Computed values

Crystal & Space group & System & Theory & Remark & Result \\
\hline
KGa₃Al₂SnP₆ & #156 & (11-20) surface plane & DFT-r2SCAN & - & surface energy σ 0.90 J m⁻² \\
NaSr₂SbO & #123 & (101) surface plane & r2SCAN+rVV10 & may be polar & surface energy σ 1.36 J m⁻² \\
MgZnTe₂ & #115 & temperature: 300 & Boltzmann equation in PET-MAD, on a structure that the potential relaxed and DFT didn't & - & wave-like tunneling fraction of κL at 300 K from the Boltzmann transport equation with a machine learning potential 0.44 %; 4-phonon scattering normalised by total scattering for heat-transporting modes at 300 K (phonon Boltzmann equation, MLFF) 21.0 %; MLIP-BTE mean free path Λ50 at 50% thermal conductivity accumulation at 300 K 238.5 nm; κL along a at 300 K (MLIP, BTE) 15.37 W/(m·K); κL along b at 300 K (BTE, MLIP) 15.37 W/(m·K); κL,c(300 K) from MLIP + phonon BTE 12.89 W/(m·K) \\
K2Cd3Te4 & Ibam & - & DFT-r2SCAN & - & total magnetic moment per atom 0.00 μB/atom \\
PtBe4Al & F-43m & (110) surface & DFT-r2SCAN & - & surface energy σ 1.62 J m⁻² \\
BeAl2SiAs4 & I-4 & - & DD-RSH-CAM with spin-orbit coupling & - & computed difference between the lowest direct and fundamental band gaps (E_dir − Eg) in DD-RSH-CAM 0.00 eV \\
Zr₆Ti₂Re & #12 & (31-2) surface plane & DFT-r2SCAN & - & work function Φ 3.37 eV \\
Be3Sn2P4Se & P222 & - & DFT-r2SCAN & - & bulk modulus B 79 GPa \\
Ni₄SiB & #174 & - & DFT-r2SCAN & - & enthalpy of formation -0.39 eV/atom \\
Li₂ThAs₂ & #164 & - & r2SCAN+rVV10 & - & computed minimum direct band gap 1.61 eV \\
Mg2Si2C2O3 & P-3m1 & - & DFT-r2SCAN & - & bulk modulus B 192 GPa \\
Mo₅Ru & #164 & (20-21) surface plane & r2SCAN+rVV10 & - & surface energy σ 3.30 J m⁻² \\
SrGeO₃ & #221 & - & DFT-HSE06 & - & total magnetic moment per atom 0.00 μB/atom \\
La2Rh3CuGe4 & P-4m2 & (001) surface & DFT-r2SCAN & - & surface energy σ 1.16 J m⁻² \\
CaSb₂Te₄ & #166 & temperature: 600, bands: hse06, carriers: holes, doping: 19 & strained cells' stresses (r2SCAN+rVV10) & - & longitudinal elastic modulus (AMSET input) 59 GPa \\
calcite-type AlBO3 & R-3c & temperature: 300 & Boltzmann equation in r2SCAN & - & Tr(κL)/3 (r2SCAN, T = 300 K) 44.3 W/(m·K); lattice contribution to the thermal conductivity along the least conducting axis at 300 K, calculated by solving the BTE with the r²SCAN functional 42.54 W/(m·K); lattice thermal conductivity anisotropy ratio κ_max/κ_min at 300 K (BTE, r2SCAN) 1.06; average phonon linewidth-to-frequency ratio at 300 K from the Boltzmann transport equation with r2SCAN 0.50 %; Wigner coherence term as a fraction of the total lattice thermal conductivity at 300 K (r2SCAN, Boltzmann transport) 1.00 % \\
Be₁₁Si₇O₂₂N₂ & #1 & - & DFT-r2SCAN & - & atomic volume 9.0 Å^3/atom \\
GaAlP₂ & #115 & - & TASK & - & computed Eg,dir^TASK − Eg,fund^TASK 0.22 eV \\
Be2GeSiN4 & Pmn21 & - & a fit to the RPA's screening (on r2SCAN's bands) & - & inverse screening length 1.48 Å⁻¹ \\
Ge₂Te₃ & #193 & no spin & r2SCAN+rVV10 & - & enthalpy of formation -0.02 eV/atom \\
MgGa₆Al₅Nb₃O₂₄ & #8 & (010) surface plane & DFT-r2SCAN & - & surface energy σ 1.40 J m⁻² \\
MoB₄ & #71 & - & DFT-r2SCAN & - & atomic volume 8.5 Å^3/atom \\
Cu₃AsO₄ & #31 & - & r2SCAN+U & - & total magnetic moment per atom 0.00 μB/atom \\
Sb₂TeS₂ & #160 & temperature: 900, bands: hse06, carriers: holes, doping: 19 & r2SCAN's bands fitted to HSE06's (with spin-orbit coupling) & - & band gap used in the calculation (HSE06 with spin-orbit coupling) 0.70 eV \\